the Ba-Ag-In compound Ba₃AgIn₂ in Cmmm was studied in r2SCAN, where its unscreened Drude ħω_p equals 3.56 eV, its lowest principal unscreened plasma frequency equals 2.60 eV, its lowest plasmon energy ħω_pl equals 9.05 eV, its quasi-static Q_LSPR (−ε_1/ε_2) at 633 nm equals 0.30, its solar-weighted absorptance of an optically thick sample equals 41 % and its luminous transmittance of a 10 nm thick film equals 33 %.

Within r2SCAN, the Sc-Pt-Cu compound ScPt₂Cu in Pmmm is found to have an unscreened Drude ħω_p of 5.06 eV, a lowest principal unscreened plasma frequency of 4.42 eV, a lowest plasmon energy ħω_pl of 12.14 eV, a quasi-static Q_LSPR (−ε_1/ε_2) at 633 nm of 0.08, a solar-weighted absorptance of an optically thick sample of 42 % and a luminous transmittance of a 10 nm thick film of 22 %.

Ti3Ni2IrGa3 in P-62m was studied in r2SCAN, where its unscreened Drude ħω_p equals 2.35 eV, its lowest principal unscreened plasma frequency equals 1.33 eV, its lowest plasmon energy ħω_pl equals 16.69 eV, its solar-weighted absorptance of an optically thick sample equals 46 %, its luminous transmittance of a 10 nm thick film equals 15 % and its hyperbolic window width equals 0.00 eV.

the Ce-Zn compound CeZn₅ in P6/mmm was studied in r2SCAN, where its unscreened Drude ħω_p equals 3.76 eV, its lowest principal unscreened plasma frequency equals 3.32 eV, its quasi-static Q_LSPR (−ε_1/ε_2) at 633 nm equals 0.12, its solar-weighted absorptance of an optically thick sample equals 39 %, its luminous transmittance of a 10 nm thick film equals 20 % and its avg. Im ε_inter for λ from 800 to 2500 nm equals 40.

Within r2SCAN, the Y-Cu-Au-Ga compound Y₂Cu₄AuGa₃ in P4̄m2 is found to have an unscreened Drude ħω_p of 5.33 eV, a lowest principal unscreened plasma frequency of 3.55 eV, a lowest plasmon energy ħω_pl of 13.35 eV, a quasi-static Q_LSPR (−ε_1/ε_2) at 633 nm of 1.7, a solar-weighted absorptance of an optically thick sample of 29 % and a luminous transmittance of a 10 nm thick film of 50 %.

Within r2SCAN, the Ag-Al compound Ag₅Al₇ in Pmm2 is found to have an unscreened Drude ħω_p of 5.93 eV, a lowest principal unscreened plasma frequency of 5.64 eV, a lowest plasmon energy ħω_pl of 12.99 eV, a quasi-static Q_LSPR (−ε_1/ε_2) at 633 nm of 1.1, a solar-weighted absorptance of an optically thick sample of 19 % and a luminous transmittance of a 10 nm thick film of 15 %.

the Nb-V-Co compound Nb₂VCo₉ in P4/mmm was studied in r2SCAN, where its unscreened Drude ħω_p equals 3.78 eV, its lowest principal unscreened plasma frequency equals 3.10 eV, its lowest plasmon energy ħω_pl equals 15.89 eV, its solar-weighted absorptance of an optically thick sample equals 36 %, its luminous transmittance of a 10 nm thick film equals 8 % and its hyperbolic window width equals 0.00 eV.

Within r2SCAN, iridium selenide (IrSe₂) in Pnma is found to have an unscreened Drude ħω_p of 2.27 eV, a lowest principal unscreened plasma frequency of 0.84 eV, a lowest plasmon energy ħω_pl of 22.10 eV, a solar-weighted absorptance of an optically thick sample of 54 %, a luminous transmittance of a 10 nm thick film of 29 % and a hyperbolic window width of 0.20 eV.

Mg3RuGa2 in Immm was studied in r2SCAN, where its unscreened Drude ħω_p equals 4.93 eV, its lowest principal unscreened plasma frequency equals 3.93 eV, its lowest plasmon energy ħω_pl equals 13.91 eV, its quasi-static Q_LSPR (−ε_1/ε_2) at 633 nm equals 0.10, its solar-weighted absorptance of an optically thick sample equals 41 % and its luminous transmittance of a 10 nm thick film equals 30 %.

Within r2SCAN, the Tb-Co-Ga compound TbCoGa₅ in P4/mmm is found to have an unscreened Drude ħω_p of 4.80 eV, a lowest principal unscreened plasma frequency of 3.62 eV, a lowest plasmon energy ħω_pl of 14.93 eV, a solar-weighted absorptance of an optically thick sample of 42 %, a luminous transmittance of a 10 nm thick film of 16 % and a hyperbolic window width of 0.00 eV.

Within r2SCAN+rVV10, the Ba-Ca-Pd-Bi compound Ba₂CaPd₃Bi₄ in P4̄m2 is found to have an unscreened Drude ħω_p of 3.03 eV, a lowest principal unscreened plasma frequency of 1.54 eV, a lowest plasmon energy ħω_pl of 11.45 eV, a solar-weighted absorptance of an optically thick sample of 51 %, a luminous transmittance of a 10 nm thick film of 45 % and a hyperbolic window width of 0.00 eV.

the Sr-Ca-Pd compound Sr₂Ca₂Pd₃ in C2/m was studied in r2SCAN, where its unscreened Drude ħω_p equals 3.41 eV, its lowest principal unscreened plasma frequency equals 2.72 eV, its lowest plasmon energy ħω_pl equals 6.44 eV, its quasi-static Q_LSPR (−ε_1/ε_2) at 633 nm equals 0.55, its solar-weighted absorptance of an optically thick sample equals 44 % and its luminous transmittance of a 10 nm thick film equals 48 %.